{"compound": "indium gallium zinc oxide (InGaZnO₄)", "space_group": "P2/m", "system": "(V_In–W_In) defect complex, Ga and Zn ordered in rows, charge +1, spin 1/2, on the In site with 6 O at a mean 2.19 Å and the In site with 6 O at a mean 2.19 Å, about C1 symmetry, nucleus: Ga with 5 O at 1.87 to 2.16 Å, 4.78 Å from the atom with the most spin", "method": "PBEsol on HSE06 geometries", "⁶⁹Ga quadrupolar coupling constant C_Q [MHz]": 6.84, "spin density integrated over the atom's Voronoi cell [electrons]": -0.001}
{"compound": "beta-gallium sesquioxide", "space_group": "C2/m", "system": "Co_Ga center, charge -1, spin 3/2, on the Ga site with 6 O at a mean 2.00 Å, about Cs symmetry, nucleus: Ga with 4 O at 1.84 Å, 3.26 Å from the atom with the most spin", "method": "PBEsol on HSE06 geometries", "⁶⁹Ga quadrupolar coupling constant C_Q [MHz]": -19.2, "spin density integrated over the atom's Voronoi cell [electrons]": 0.002}
{"compound": "wurtzite gallium mononitride", "space_group": "P6₃mc", "system": "(V_Ga–Mg_Ga) defect complex, charge -1, spin 3/2, about C1 symmetry, nucleus: Ga with 4 N at 1.89 to 1.96 Å, 1.89 Å from the atom with the most spin", "method": "DD-PBE0 on HSE06 geometries", "⁶⁹Ga quadrupolar coupling constant C_Q [MHz]": -12.3, "spin density integrated over the atom's Voronoi cell [electrons]": -0.001}